Computed values

PtSe2 [Cmcm]; r2SCAN; electron occupation of the 5d subshell per platinum atom 8.6; mean energy of the filled platinum 5d states measured from the Fermi level -3.87 eV; electron occupation of the 4p subshell per selenium atom 4.2; mean energy of the filled selenium 4p states measured from the Fermi level -4.07 eV
TlBa2RuO6 [C2/m]; r2SCAN; electron occupation of the 6s subshell per thallium atom 0.7; barycentre of the filled part of the Tl 6s band referenced to the valence band edge Ev -6.61 eV; electron occupation of the 6p subshell per thallium atom 0.7; barycentre of the filled part of the Tl 6p band referenced to the valence band edge Ev -4.10 eV; electron occupation of the 5p subshell per barium atom 5.9; barycentre of the filled part of the Ba 5p band referenced to the valence band edge Ev -10.97 eV
SrPbGeO5 [C2/c]; r2SCAN; electron occupation of the 6s subshell per lead atom 0.9; barycentre of the filled part of the Pb 6s band referenced to the valence band edge Ev -6.86 eV; electron occupation of the 6p subshell per lead atom 0.9; barycentre of the filled part of the Pb 6p band referenced to the valence band edge Ev -3.25 eV; electron occupation of the 4s subshell per germanium atom 0.6; barycentre of the filled part of the Ge 4s band referenced to the valence band edge Ev -6.38 eV
Cr2F7 [Imma]; r2SCAN+U; electron occupation of the 3d subshell per chromium atom 3.7; barycentre of the filled part of the Cr 3d band referenced to the valence band edge Ev -2.94 eV; electron occupation of the 2p subshell per fluorine atom 5.5; barycentre of the filled part of the F 2p band referenced to the valence band edge Ev -3.66 eV
YRh2In [P4/mmm]; r2SCAN; electron occupation of the 4d subshell per yttrium atom 2.0; mean energy of the filled yttrium 4d states measured from the Fermi level -3.09 eV; electron occupation of the 4d subshell per rhodium atom 8.5; mean energy of the filled rhodium 4d states measured from the Fermi level -2.51 eV; electron occupation of the 5s subshell per indium atom 1.0; mean energy of the filled indium 5s states measured from the Fermi level -6.73 eV
La4Rh2In5 [P2/m]; r2SCAN; electron occupation of the 5s subshell per indium atom 1.2; mean energy of the filled indium 5s states measured from the Fermi level -5.29 eV; electron occupation of the 5p subshell per indium atom 1.9; mean energy of the filled indium 5p states measured from the Fermi level -1.96 eV
V2WRu5 [Pbam]; r2SCAN; electron occupation of the 3d subshell per vanadium atom 3.7; mean energy of the filled vanadium 3d states measured from the Fermi level -2.66 eV; electron occupation of the 5d subshell per tungsten atom 4.7; mean energy of the filled tungsten 5d states measured from the Fermi level -4.10 eV; electron occupation of the 4d subshell per ruthenium atom 7.3; mean energy of the filled ruthenium 4d states measured from the Fermi level -3.25 eV
Ni3Pt4Ga2 [C2/m]; r2SCAN; electron occupation of the 4p subshell per gallium atom 2.4; mean energy of the filled gallium 4p states measured from the Fermi level -4.73 eV
Y6CoIn2 [Imm2]; r2SCAN; electron occupation of the 5p subshell per indium atom 2.6; mean energy of the filled indium 5p states measured from the Fermi level -1.58 eV
SmFeSb3 [Pbcm]; r2SCAN; electron occupation of the 5d subshell per samarium atom 2.3; mean energy of the filled samarium 5d states measured from the Fermi level -2.72 eV; electron occupation of the 3d subshell per iron atom 6.8; mean energy of the filled iron 3d states measured from the Fermi level -2.64 eV; electron occupation of the 5s subshell per antimony atom 1.7; mean energy of the filled antimony 5s states measured from the Fermi level -9.50 eV
MgRhAu [Cm]; r2SCAN; electron occupation of the 4d subshell per rhodium atom 8.7; mean energy of the filled rhodium 4d states measured from the Fermi level -1.69 eV; electron occupation of the 5d subshell per gold atom 9.7; mean energy of the filled gold 5d states measured from the Fermi level -4.77 eV
ordered Ta0.5Nb0.5Ir [P4/mmm]; r2SCAN; electron occupation of the 5d subshell per tantalum atom 3.9; mean energy of the filled tantalum 5d states measured from the Fermi level -3.02 eV; electron occupation of the 4d subshell per niobium atom 4.2; mean energy of the filled niobium 4d states measured from the Fermi level -2.68 eV; electron occupation of the 5d subshell per iridium atom 7.9; mean energy of the filled iridium 5d states measured from the Fermi level -3.33 eV
altaite (PbTe); r2SCAN+rVV10; electron occupation of the 6s subshell per lead atom 1.9; barycentre of the filled part of the Pb 6s band referenced to the valence band edge Ev -7.61 eV; electron occupation of the 6p subshell per lead atom 1.8; electron occupation of the 5s subshell per tellurium atom 1.8; barycentre of the filled part of the Te 5s band referenced to the valence band edge Ev -10.68 eV; electron occupation of the 5p subshell per tellurium atom 4.4
ScAg3Au12 [P4/mmm]; r2SCAN; electron occupation of the 3d subshell per scandium atom 1.9; mean energy of the filled scandium 3d states measured from the Fermi level -3.31 eV; electron occupation of the 4d subshell per silver atom 9.9; mean energy of the filled silver 4d states measured from the Fermi level -4.56 eV; electron occupation of the 5d subshell per gold atom 9.7; mean energy of the filled gold 5d states measured from the Fermi level -4.50 eV
orthorhombic ZnSnN2 [Pna2_1]; r2SCAN; electron occupation of the 3d subshell per zinc atom 10; barycentre of the filled part of the Zn 3d band referenced to the valence band edge Ev -5.33 eV; electron occupation of the 5s subshell per tin atom 1.0; barycentre of the filled part of the Sn 5s band referenced to the valence band edge Ev -8.60 eV; electron occupation of the 5p subshell per tin atom 1.2; barycentre of the filled part of the Sn 5p band referenced to the valence band edge Ev -3.83 eV
Cu3O2(AsO4) [Cmc2_1]; r2SCAN; electron occupation of the 3d subshell per copper atom 9.1; barycentre of the filled part of the Cu 3d band referenced to the valence band edge Ev -2.36 eV; electron occupation of the 4s subshell per arsenic atom 0.6; barycentre of the filled part of the As 4s band referenced to the valence band edge Ev -9.51 eV; electron occupation of the 4p subshell per arsenic atom 1.2; barycentre of the filled part of the As 4p band referenced to the valence band edge Ev -5.63 eV